{"compound": "O vacancy–N complex near the amorphous Al₂O₃/bixbyite In₂O₃(001) interface", "system": "4.7 Å from interface 1, on the bixbyite In₂O₃ side", "method": "HSE06", "remark": "one site in one model; one charge is only metastable; the passivant doesn't stay bonded at the defect; the defect moves or rebonds away from this site; includes a wider rearrangement of the stack; this method missed its lab check", "thermodynamic charge transition level ε(+5/+4) above the valence-band maximum of bixbyite In₂O₃ [eV]": -0.21}